Calculated properties

Within PBE, Sn3SiO8 in Cmmm (+3% biaxial strain in the (100) plane) is found to have an a-axis length of 6.516 Å, a lattice parameter b of 6.812 Å, a cell parameter along the c axis of 6.400 Å, a calculated density of 5.988 g cm⁻³, an average nearest-neighbor distance of 1.946 Å and a distance from oxygen to the closest atom in its first coordination shell of 1.854 Å.
orthorhombic Cd2Ca2SbAsI2 in Fmm2 was studied in PBE, where its a-axis length equals 9.610 Å, its lattice parameter b equals 10.35 Å, its cell parameter along the c axis equals 13.59 Å, its calculated density equals 3.712 g cm⁻³, its average nearest-neighbor distance equals 2.800 Å and its distance from arsenic to the closest atom in its first coordination shell equals 2.570 Å.